{"compound": "TaNbC2", "space_group": "P-6", "method": "r2SCAN", "density of states within about 0.4 eV of the Fermi level [states/eV per atom]": 0.468}
{"compound": "B3CoNi2", "space_group": "C2/m", "method": "PBEsol", "density of states within about 0.4 eV of the Fermi level [states/eV per atom]": 0.371}
{"compound": "AlBSb2", "space_group": "Amm2", "method": "r2SCAN+rVV10", "remark": "doubtful", "density of states within about 0.4 eV of the Fermi level [states/eV per atom]": 0.301}
{"compound": "HfMo2Te8W", "space_group": "Pm", "method": "rev-vdW-DF2", "density of states within about 0.4 eV of the Fermi level [states/eV per atom]": 0.481}
{"compound": "CuMo9PtTi", "space_group": "P4mm", "method": "LDA", "density of states within about 0.4 eV of the Fermi level [states/eV per atom]": 0.828}
{"compound": "ScNi6AsP3", "space_group": "P-6m2", "system": "+2.4% uniaxial strain along [0001], other dimensions held", "method": "r2SCAN", "density of states within about 0.4 eV of the Fermi level [states/eV per atom]": 0.531}
{"compound": "Mo7Si8Zr", "space_group": "Pmmm", "method": "PBEsol", "density of states within about 0.4 eV of the Fermi level [states/eV per atom]": 0.678}
{"compound": "N2NbRu", "space_group": "P-6", "method": "PBE", "density of states within about 0.4 eV of the Fermi level [states/eV per atom]": 0.628}
{"compound": "C5Ge3Si5Sn3", "space_group": "P3m1", "method": "rev-vdW-DF2", "density of states within about 0.4 eV of the Fermi level [states/eV per atom]": 0.161}
{"compound": "AlIn2P3", "space_group": "P-3m1", "method": "PBEsol", "density of states within about 0.4 eV of the Fermi level [states/eV per atom]": 0.408}
{"compound": "copper(II) aluminate spinel", "method": "PBEsol", "density of states within about 0.4 eV of the Fermi level [states/eV per atom]": 0.484, "spin polarisation near the Fermi level [%]": -70.40, "shear modulus (Hill average) [GPa]": 50.33, "Young's modulus (Hill average) [GPa]": 139.2, "elastic constant C11 [GPa]": 232.2, "elastic constant C12 [GPa]": 182.2}
{"compound": "Nb2Se8TiV", "space_group": "C2/m", "method": "PBEsol", "density of states within about 0.4 eV of the Fermi level [states/eV per atom]": 0.602, "spin polarisation near the Fermi level [%]": 25.89, "largest spin moment on one atom [μB]": 1.342}
{"compound": "Hf3O8W", "space_group": "Pmmm", "method": "r2SCAN", "remark": "doubtful: the average over energy may be far from the value at the Fermi level itself, and can even change the other way", "density of states within about 0.4 eV of the Fermi level [states/eV per atom]": 0.390}
{"compound": "Hf3NbO8", "space_group": "Pm-3m", "system": "+1.5% biaxial strain in the (001) plane", "method": "PBEsol", "remark": "doubtful: the average over energy may be far from the value at the Fermi level itself, and can even change the other way", "density of states within about 0.4 eV of the Fermi level [states/eV per atom]": 0.327}
{"compound": "NaO (disodium peroxide)", "space_group": "Pm-3m", "method": "AM05", "density of states within about 0.4 eV of the Fermi level [states/eV per atom]": 1.141, "energy relative to the P-62m structure [meV/atom]": 461.2}
{"compound": "Sn3Si3CGe5", "space_group": "P3m1", "method": "PBEsol", "density of states within about 0.4 eV of the Fermi level [states/eV per atom]": 0.125}
{"compound": "Au3Ba2O8Sb3", "space_group": "R32", "method": "TPSS", "density of states within about 0.4 eV of the Fermi level [states/eV per atom]": 0.371}
{"compound": "Ni2PtSi8Ti", "space_group": "Cmmm", "method": "revPBE", "density of states within about 0.4 eV of the Fermi level [states/eV per atom]": 0.415}
{"compound": "Al5Co2", "space_group": "P6_3/mmc", "system": "+2.4% (0001) biaxial strain, out-of-plane dimension fixed", "method": "WC", "density of states within about 0.4 eV of the Fermi level [states/eV per atom]": 0.299}
{"compound": "Ni7Si4", "space_group": "P-6m2", "method": "revPBE", "density of states within about 0.4 eV of the Fermi level [states/eV per atom]": 0.481}
{"compound": "W2Mo2GeSi7", "space_group": "P4mm", "system": "-2.4% biaxial strain in the (001) plane", "method": "WC", "density of states within about 0.4 eV of the Fermi level [states/eV per atom]": 0.145}
{"compound": "Nb2SSe2Te", "space_group": "P3m1", "system": "P3m1 ordering, 31% unlike pairs", "method": "LDA", "density of states within about 0.4 eV of the Fermi level [states/eV per atom]": 0.775}
{"compound": "Cr3S4-type triiron tetraselenide", "system": "treated as non-magnetic", "method": "PBEsol", "density of states within about 0.4 eV of the Fermi level [states/eV per atom]": 1.053}
{"compound": "B2Ga4N3P3", "space_group": "P3m1", "method": "rev-vdW-DF2", "density of states within about 0.4 eV of the Fermi level [states/eV per atom]": 0.149}
{"compound": "Mo3NbSe8", "space_group": "P-6m2", "method": "rev-vdW-DF2", "density of states within about 0.4 eV of the Fermi level [states/eV per atom]": 0.217}
{"compound": "CoAgAl2", "space_group": "P3m1", "system": "on the lattice of CoCuAl2", "method": "PBEsol", "density of states within about 0.4 eV of the Fermi level [states/eV per atom]": 0.559, "spin polarisation near the Fermi level [%]": -31.05, "largest spin moment on one atom [μB]": 1.672}
{"compound": "Co11Pd3", "space_group": "P3m1", "system": "+2.4% biaxial strain in the (0001) plane", "method": "PBE", "density of states within about 0.4 eV of the Fermi level [states/eV per atom]": 0.987, "spin polarisation near the Fermi level [%]": -63.21, "largest spin moment on one atom [μB]": 1.791}
{"compound": "Ce (elemental cerium)", "space_group": "Im-3m", "method": "PBEsol", "density of states within about 0.4 eV of the Fermi level [states/eV per atom]": 4.327, "energy relative to the fcc structure [meV/atom]": 231.8}
{"compound": "Bi2Mn3Zr3", "space_group": "R32", "system": "ferromagnetic", "method": "r2SCAN", "density of states within about 0.4 eV of the Fermi level [states/eV per atom]": 0.799, "spin polarisation near the Fermi level [%]": 1.51, "largest spin moment on one atom [μB]": 3.555}
{"compound": "ReS4W", "space_group": "P-3m1", "method": "rev-vdW-DF2", "remark": "doubtful", "density of states within about 0.4 eV of the Fermi level [states/eV per atom]": 0.464}
{"compound": "Mo2Se8TaW", "space_group": "Cm", "method": "r2SCAN+rVV10", "remark": "doubtful", "density of states within about 0.4 eV of the Fermi level [states/eV per atom]": 0.256}
{"compound": "Bi5Ga6Sb", "space_group": "Pmm2", "method": "SCAN", "density of states within about 0.4 eV of the Fermi level [states/eV per atom]": 0.110}